First-principles data

* compacted amorphous SiO2, reaction Si-O + HCl → Si-Cl + H-O of one molecule with one Si-O bond, scission of a representative 1.62 Å bond, with 4 O around the attacked silicon and 2 Si subtending 137° at the leaving oxygen: rev-vdW-DF2 on r2SCAN+rVV10 geometries (remark: barely checked against measurements; the glass is a bond-switching model; probably about 0.2 eV too low, to judge by coupled cluster on molecules; the highest of 2 saddles) TS energy (relative to the isolated molecule and bare glass) 2.60 eV, E_TS − E(lowest state of the molecule beside the bond) 1.24 eV
* β-Si3N4(0001) with a mixed termination of 6.0 NH2 nm⁻² and 6.0 NH nm⁻², etch step (*N)2(*NH)Si(CF3) + HF(g) + H2O(g) → (*N)2SiF(CF3) + *NH2 + H2O(g) (HF breaking the Si-N back bond (to *NH), with H2O as the proton's relay), simulation box with 1.50 nm² in-plane area: r2SCAN+rVV10 (remark: this method missed its lab check on barriers; a lower path may exist; the path runs on past a lower adduct) TS energy relative to isolated reactants 0.79 eV, ΔE‡_rev (from an intermediate) 1.29 eV
* amorphous H12Si108 (a-Si:H, 10 at.% H), reaction Si-H + H2S → Si-SH + H2 of one molecule with one Si-H bond, single Si–H bond (1.5 Å) chosen for a low TS energy, attacked Si with 1 H and 3 Si neighbours, leaving H with 1 Si neighbours: rev-vdW-DF2 on r2SCAN+rVV10 geometries (remark: barely checked against measurements; a learned potential made the glass; some cells of the glass have a lower form; probably about 0.2 eV too low, to judge by coupled cluster on molecules; the highest of 3 saddles; a higher saddle may lie on the way; the gap nearly closes, so one determinant may be unreliable) TS energy (relative to the isolated molecule and bare glass) 0.35 eV
* amorphous CaMgSi2O6, reaction Ca-O + HF → Ca-F + H-O of one molecule with one Ca-O bond, mean over 2 typical bonds: r2SCAN on r2SCAN+rVV10 geometries (remark: barely checked against measurements; a learned potential made the glass; probably about 0.2 eV too low, to judge by coupled cluster on molecules; the search is unsure in glasses with a metal; many such bonds gave no path; the molecule may have easier ways to react; at some sites the attacked bond doesn't fully break) TS energy (relative to the isolated molecule and bare glass) 0.27 eV
* non-crystalline Si2N2O, reaction Si-N + H2S → Si-SH + H-N of one molecule with one Si-N bond, N bound to 3 Si is displaced from Si with 1 O and 3 N ligands, at a single representative 1.73 Å bond forming Si–N–Si angles of 108° and 111°: r2SCAN on r2SCAN+rVV10 geometries (remark: barely checked against measurements; a learned potential made the glass; probably about 0.2 eV too low, to judge by coupled cluster on molecules; the attacked bond doesn't fully break) TS energy (relative to the isolated molecule and bare glass) 5.12 eV, E_TS − E(lowest state of the molecule beside the bond) 4.64 eV
* non-crystalline LaAlO3, reaction Al-O + H2O → Al-OH + H-O of one molecule with one Al-O bond, for cleavage of one typical 1.73 Å bond between the Al under attack (bound to 4 O) and the departing O (bound to 2 Al and 2 La, at 84°, 118° and 131° to that bond): rev-vdW-DF2 on r2SCAN+rVV10 geometries (remark: barely checked against measurements; a learned potential made the glass; other bonds change too; probably about 0.2 eV too low, to judge by coupled cluster on molecules; the search is unsure in glasses with a metal; the attacked bond doesn't fully break) TS energy (relative to the isolated molecule and bare glass) 1.19 eV
* non-crystalline InGaZnO4, reaction Zn-O + H2 → Zn-H + H-O of one molecule with one Zn-O bond, average of 3 typical bonds: PBE0-D3(BJ) on r2SCAN+rVV10 geometries (remark: barely checked against measurements; a learned potential made the glass; probably about 0.2 eV too low, to judge by coupled cluster on molecules; the search is unsure in glasses with a metal; reducing the cations instead may be far more favourable) TS energy (relative to the isolated molecule and bare glass) 1.53 eV
* BPSG (Si28B6P4O75 model, Si:B:P = 14:3:2), reaction P=O + HCl → P(Cl)-OH of one molecule with one P=O bond, 1.45 Å P=O bond (chosen for low TS and low product), P attacked with 4 O neighbours, the O of the double bond with 1 P neighbours: r2SCAN on r2SCAN+rVV10 geometries (remark: barely checked against measurements; the glass is a bond-switching model; probably about 0.2 eV too low, to judge by coupled cluster on molecules) TS energy (relative to the isolated molecule and bare glass) 0.84 eV, E_TS − E(lowest state of the molecule beside the bond) 1.17 eV
* non-crystalline GeS2, reaction Ge-S + HCl → Ge-Cl + H-S of one molecule with one Ge-S bond, minimum from a search over such bonds: r2SCAN on r2SCAN+rVV10 geometries (remark: barely checked against measurements; a learned potential made the glass; probably about 0.2 eV too low, to judge by coupled cluster on molecules; the molecule may have easier ways to react; the attacked bond doesn't fully break) TS energy (relative to the isolated molecule and bare glass) 0.16 eV
* non-crystalline GeSe2, reaction Ge-Se + H2S → Ge-SH + H-Se of one molecule with one Ge-Se bond, one bond selected for low E_TS, r = 2.44 Å, CN(attacked Ge) = 2 Se, CN(leaving Se) = 2 Ge, θ(Ge–Se–Ge) = 94°: r2SCAN on r2SCAN+rVV10 geometries (remark: barely checked against measurements; a learned potential made the glass; probably about 0.2 eV too low, to judge by coupled cluster on molecules; the attacked bond doesn't fully break) TS energy (relative to the isolated molecule and bare glass) 0.70 eV, E_TS − E(lowest state of the molecule beside the bond) 0.50 eV
* non-crystalline La2Si2O7, reaction La-O + H2S → La-SH + H-O of one molecule with one La-O bond, breaking one 2.64 Å bond picked so that both TS and product lie low in energy, where the target La has 9 bonds to O and the outgoing O has 3 to La, the breaking one meeting the others at 95° and 138°: r2SCAN on r2SCAN+rVV10 geometries (remark: barely checked against measurements; a learned potential made the glass; other bonds change too; probably about 0.2 eV too low, to judge by coupled cluster on molecules; the search is unsure in glasses with a metal; the attacked bond doesn't fully break) TS energy (relative to the isolated molecule and bare glass) -0.06 eV, E_TS − E(lowest state of the molecule beside the bond) 0.18 eV
* (110) surface of silicon with every outermost atom terminated by a single fluorine atom, etch step (*Si)(*SiF)2SiF + Cl(g) → (*Si)(*SiF)SiClF + *SiF• (Cl• breaking the Si-Si chain bond), simulation box with 1.25 nm² in-plane area: HSE06-D3(BJ)//r2SCAN+rVV10 (remark: this method missed its lab check on barriers; a barrierless path may exist; a lower path may exist; any barrier to the etchant's arrival is left out; other bonds change too; semilocal DFT tends to lower or remove radicals' barriers; the saddle covers only a later part of the step; the saddle may be that of another motion; without the halogen atom's spin-orbit coupling) TS energy relative to isolated reactants 0.15 eV